Simulation summary

We ran r2SCAN+rVV10 shifted to the HSE06 gap on NH4Be(NH3)F3·NH3 in P2_12_12_1 and found that its direct absorption onset at α = 1 μm⁻¹ is 7.16 eV, its computed optical absorption onset relative to Eg is 0.20 eV, its direct absorption onset at α = 10 μm⁻¹ is 9.11 eV, its direct-transition absorption coefficient α(589 nm) is 0.00 per μm and its ideal solar cell efficiency for a 0.5 μm thick absorber with direct absorption only is 0.0 %. We ran r2SCAN+U shifted to the HSE06 gap on MgV2O2F6 in P1 and found that its direct absorption onset at α = 1 μm⁻¹ is 3.13 eV, its computed optical absorption onset relative to Eg is 0.00 eV, its direct absorption onset at α = 10 μm⁻¹ is 3.86 eV, its direct-transition absorption coefficient α(589 nm) is 0.00 per μm and its ideal solar cell efficiency for a 0.5 μm thick absorber with direct absorption only is 2.5 %.